At the r2SCAN level, Pd$_5$CuGa$_6$ [Cmmm] shows an avg. Bader vol. (Pd) of 16.8 Å3, an avg. Bader vol. (Cu) of 12.9 Å3 and an avg. Bader vol. (Ga) of 12.6 Å3.
According to r²SCAN+rVV10, Ag3Sn4Se8 [C2/m] has an avg. Bader vol. (Ag) of 19.0 Å3, an avg. Bader vol. (Sn) of 19.3 Å3 and an avg. Bader vol. (Se) of 28.1 Å3.
At the r2SCAN level, Ba$_8$Ca$_3$Nb$_5$O$_{24}$ [I4/mmm] shows an occupation n_5p per Ba atom of 5.9, a mean energy of the filled barium 5p states measured from the Fermi level of -10.69 eV, an occupation n_4d per Nb atom of 2.6, a mean energy of the filled niobium 4d states measured from the Fermi level of -3.18 eV, an occupation n_2p per O atom of 5.1 and a mean energy of the filled oxygen 2p states measured from the Fermi level of -1.69 eV.
According to r2SCAN, YNi2Al [P63/mmc] has an imaginary dielectric function ε$_2$ (interband only) at 3 eV of 8.0 and an imaginary dielectric function ε$_2$ (interband only) at 5 eV of 6.4.